Computed values

At the r2SCAN level, (V_O + F) near the interface of cation-terminated In0.5Ga0.5As(001) with overlying Al2O3 (0.1 Å into the In0.5Ga0.5As from interface 1, its upper cation-terminated (001) face against Al2O3) (remark: one site in one model; includes a wider rearrangement of the stack; not checked against measurements) shows an E_bind(F) referenced to F interstitial 4.3 Å deep in a-Al2O3, EF = EV of In0.5Ga0.5As, positive for binding of 0.47 eV, an E_bind(F) referenced to F interstitial 4.3 Å deep in a-Al2O3, EF = (EV + EC)/2 of In0.5Ga0.5As, positive for binding of 0.28 eV and a binding energy of F referenced to interstitial F (4.3 Å into the amorphous Al2O3), Fermi energy at the CBM of In0.5Ga0.5As, positive = bound of 0.08 eV.